Computed values

formula & method & semilocal electron affinity [eV] & semilocal ionisation energy [eV] \\
\hline
(201) alpha-strontium metatantalate surface & r2SCAN+rVV10 & 2.65 & 6.52 \\